Simulation summary

PET-OMat-S (machine-learned potential) predicts that tetragonal titanium palladium phosphide TiPd5P [P4/mmm, tetragonal] has a cell volume per atom of 15.2 Å^3/atom.
r2SCAN meta-GGA predicts that cubic Mg-Pd-Ni-In compound MgPdNiIn [F-43m, cubic] has a mean density of states in a window of roughly ±0.2 eV centred on EF of 0.480 states/eV per atom, an average vF of 7.343 10⁵ m/s, a Drude plasma energy ħω_p averaged over directions of 7.093 eV and an orientation-averaged ρλ product of 8.014 10⁻¹⁶ Ω m².
DFT-LDA predicts that tetragonal strontium rhodium phosphide SrRh2P2 [I4/mmm, tetragonal] has a mean density of states in a window of roughly ±0.2 eV centred on EF of 0.561 states/eV per atom.
DSH gives trigonal cesium lithium zirconium fluoride CsLiZrF6 [P312, trigonal] a calculated minimum direct band gap of 13.20 eV.
DFT (PBEsol) gives tetragonal Ti-Zr-Al compound TiZr2Al [I4/mmm, tetragonal] (on the lattice of ScZr2Al) a bulk resistivity × MFP, basal plane of 10.30 10⁻¹⁶ Ω m² and a ρλ along the c-axis of 23.73 10⁻¹⁶ Ω m².
PET-OMAD-S (machine-learned potential) gives hexagonal indium tin antimonide InSnSb [P6_3mc, hexagonal] (-1.2% uniaxial strain along [0001]) a lowest zone-center optical phonon frequency (negative if imaginary) of 49.91 cm^-1.
rMS-RPBEl gives orthorhombic Al4AsSb3 [Pmm2, orthorhombic] a calculated VBM–CBM gap of 1.11 eV.
rev-vdW-DF2 predicts that orthorhombic Sr-Cd-Bi compound Sr2CdBi2 [Cmc2_1, orthorhombic] (remark: doubtful: it includes the strain energy of another functional's geometry) has a formation enthalpy of -0.71 eV per atom.
r2SCAN meta-GGA gives orthorhombic indium gallium aluminum antimonide InGa2AlSb4 [Amm2, orthorhombic] (remark: without LO-TO splitting) a highest phonon wavenumber at q = 0 (without LO–TO splitting) of 313 cm^-1.
SG4 gives tetragonal TlPO4 [I-4, tetragonal] a bulk modulus of 17 GPa.
r2SCAN meta-GGA gives triclinic Ag2Zn2In2Se3S3 [P1, triclinic] a cell volume per atom of 24.4 Å^3/atom.
TASK predicts that trigonal S [P3_221, trigonal] has a calculated minimum direct band gap of 3.123 eV.
SOGGA gives rhombohedral tin zirconium chloride SnZrCl6 [R-3, rhombohedral] a cell volume per atom of 27.0 Å^3/atom.
optB88-vdW gives tetragonal Zr-Pd-Ga compound ZrPd5Ga [P4/mmm, tetragonal] a mean density of states in a window of roughly ±0.2 eV centred on EF of 0.176 states/eV per atom.
r2SCAN meta-GGA predicts that HfZr2TiO8 [P-42m] (+0.5% biaxial strain in the (100) plane) has a c-axis lattice parameter of 5.088 angstrom, a crystal density of 6.806 g/cc, an average nearest-neighbour interatomic distance of 1.998 angstrom, a shortest bond length from Zr to its first coordination sphere of 2.095 angstrom, a maximum first-shell Zr–neighbour separation r_max of 2.353 angstrom and a lattice strain perpendicular to the (100) planes of -0.365 %.
r2SCAN meta-GGA gives Pd3Cu2 [R-3m] (at 8 GPa) a cell volume per atom of 13.1 Å^3/atom.